TaNbN2 [Pmm2] was studied in PBE+rVV10L, where its cell volume per atom equals 11.0 Å³/atom. HfWC [P3m1] was studied in r2SCAN meta-GGA, where its cell volume per atom equals 14.0 Å³/atom.